Simulation summary

With HSE, we obtain for Zr on the Ge site (Zr(Ge)) in zinc blende Ge₀.₅Si₀.₅ a shortest Zr–Si separation, defect charge 0 of 2.52 Å and a Zr dopant offset from the lattice site at q = 0 of 0.96 Å.